Simulation summary

At the r2SCAN level, Hg_Zn at the (11-20) prismatic stacking fault in ZnO (P63mc, #186) (with a shift of 1/2[1-101], charge 0) shows a Bader charge of Hg at the site nearest the fault plane of 0.94 e, a nearest-neighbor distance of Hg on the site nearest the fault plane of 2.099 Å, a Bader charge on Hg in the bulk-like region far from the fault of 0.92 e, a Hg nearest-neighbour distance far from the fault plane of 2.226 Å and a defect relaxation volume away from the fault, in the bulk-like region of 9.5 Å3.